According to r²SCAN, Sr2Fe2As2N (space group C2/m, monoclinic) has a Debye temperature from elastic constants of 359.2 K. According to PBEsol, VMoGe4 (space group Cmme) (2 + 2 superlattice) has a Debye temperature from elastic constants of 528.6 K.